Simulation summary

Task: estimate the HSE06-D3(BJ)//r2SCAN+rVV10 result for the reaction C5H7O2* + H* → Hacac at a full inhibitor layer of acetylacetone (enol) (bound by Hacac + OH* → C5H7O2* + H2O; 2.8 per nm²) on wurtzite CoO(0001) with 5.7 bridging OH per nm² (a model of native cobalt oxide) (1.40 nm² surface unit cell) (remark: r2SCAN+rVV10 missed its lab check on layers' densities and losses).
Answer: activation energy (E_act) 2.14 eV, E_rxn, adsorbed final state 1.91 eV, ΔE_rxn to the separated products 3.19 eV and desorption energy of the gaseous by-product 1.28 eV

Q: What does r2SCAN+rVV10 with HSE06 band edges give for Y on the As site (Y(As)) in alpha-As₂Te₃ (at the 4i position with 3 Te nearest neighbours, average bond length 2.67 Å, with elemental reservoirs) (remark: a lower state may be missing; not checked against measurements)?
A: The defect formation energy with EF halfway between the VBM and CBM is -3.60 eV and the favored charge state for the Fermi level at the gap center is 0.00 e.

Task: estimate the DFT (r2SCAN) result for an O atom (bonded to 2 In, 1 Ga and 1 Zn; to 1 In, 1 Ga and 2 Zn without the defect; 2.80 Å from the defect) at interstitial H (charge +1; as a hydroxyl; nearest metals Zn at 2.4 Å, Zn at 2.5 Å, Zn at 2.6 Å, In at 2.7 Å and Zn at 2.9 Å) in InGaZnO₄ with an amorphous structure (remark: such values missed their lab check; a learned potential made the glass; includes a lasting rearrangement of the glass).
Answer: ¹⁷O QCC (C_Q) 3.00 MHz and asymmetry parameter η of the electric field gradient tensor 0.45

Q: What does ωB97M-V//r2SCAN+rVV10 give for the reaction CH3O3S* + H2 → MeSO3H + H* at a full inhibitor layer of methanesulfonic acid (bound by MeSO3H + OH* → CH3SO3* + H2O; 3.6 per nm²) on amorphous Al₂O₃ film surface with an areal OH density of 7.2/nm² (1.11 nm² surface unit cell) (remark: r2SCAN+rVV10 missed its lab check on layers' densities and losses; one patch of a glass that a learned potential made; the reference surface relaxed to a lower form; the slab has a lower form)?
A: The reaction energy before product desorption, relative to the separated reactants is 1.49 eV, the net reaction energy with reactants and products at infinite separation is 2.76 eV and the desorption energy of the gaseous by-product is 1.27 eV.